First-principles data

1. ScCuSb(311) surface [F-43m]: r2SCAN surface energy per unit area 0.94 J/m²